First-principles data

Zn3TeSe2 (I-4m2); r2SCAN+rVV10; modulus of rigidity 28 GPa; Young's modulus 73 GPa